Simulation summary

Compound, Symmetry, System, Theory, Remark, Result
TaNbAsP, Imm2, +1% biaxial strain in the (100) plane, SevenNet-0 (machine-learned potential), -, strain energy 2.944 meV atom⁻¹; average in-plane stress (tensile positive) 2.777 GPa
InAl3O6, Cm, "+1% biaxial strain in the (001) plane, other dimensions held", PBE, -, strain energy 2.493 meV atom⁻¹; average in-plane stress (tensile positive) 3.608 GPa
Sr3SnTi2O9, Cmmm, +1.6% biaxial strain in the (001) plane, rigid-ion Morse (force field), -, strain energy 5.455 meV atom⁻¹; average in-plane stress (tensile positive) 4.234 GPa
CdSiSeTe2, -, "sheet, +1% uniaxial strain in its plane, at right angles to a shortest lattice vector, other dimensions held", PBE, -, strain energy 0.365 meV atom⁻¹; 2D uniaxial stress σ (positive in tension) 0.565 N/m
CdGeI4, Pm, -1.5% uniaxial strain along [010], PBE+D3(BJ), -, strain energy 0.929 meV atom⁻¹; uniaxial stress (tension positive) -0.561 GPa
NiAs2O6, P-31m, "+2% biaxial strain in the (0001) plane, other dimensions held", MACE-MPA-0 (machine-learned potential), -, strain energy 11.84 meV atom⁻¹; average in-plane stress (tensile positive) 8.802 GPa
Sc3InAl2N6, P4mm, +0.8% biaxial strain in the (001) plane, PET-MAD-S 1.6 (machine-learned potential), -, strain energy 1.631 meV atom⁻¹; average in-plane stress (tensile positive) 3.010 GPa
BaPbTi2O6, Imm2, -0.5% biaxial strain in the (001) plane, PET-MAD-S 1.6 (machine-learned potential), -, strain energy 0.626 meV atom⁻¹; average in-plane stress (tensile positive) -1.601 GPa
SnSi3O8, C2/m, "+1% biaxial strain in the (100) plane, other dimensions held", SevenNet-0 (machine-learned potential), -, strain energy 3.717 meV atom⁻¹; average in-plane stress (tensile positive) 6.457 GPa
Ni2AgCuAl2, Amm2, "+3.6% biaxial strain in the (001) plane, other dimensions held", EAM (force field), doubtful: it relaxed to a cell whose proportions differ from the given one's by over 8%, strain energy 26.62 meV atom⁻¹; average in-plane stress (tensile positive) 6.615 GPa
SnGeSe4, P-3m1, -1.2% uniaxial strain along [0001], r2SCAN+D3(BJ), -, strain energy 0.407 meV atom⁻¹; uniaxial stress (tension positive) -0.367 GPa
Si3Ge2Sn, Imm2, -2.4% biaxial strain in the (001) plane, PET-OMAD-S (machine-learned potential), -, strain energy 9.459 meV atom⁻¹; average in-plane stress (tensile positive) -2.804 GPa
Mg2CdHg2Te5, I-4m2, -1.5% biaxial strain in the (110) plane, PET-MAD-S 1.6 (machine-learned potential), -, strain energy 1.429 meV atom⁻¹; average in-plane stress (tensile positive) -0.491 GPa
NbAl5, P6322, -1.6% uniaxial strain along [0001], PBE, -, strain energy 1.333 meV atom⁻¹; uniaxial stress (tension positive) -2.002 GPa
MgCd3Zn4O8, P3m1, "+2% biaxial strain in the (0001) plane, other dimensions held", MACE-MPA-0 (machine-learned potential), -, strain energy 7.774 meV atom⁻¹; average in-plane stress (tensile positive) 4.278 GPa
WCrSi4, Cmmm, -0.8% biaxial strain in the (001) plane, LDA, doubtful, strain energy 2.981 meV atom⁻¹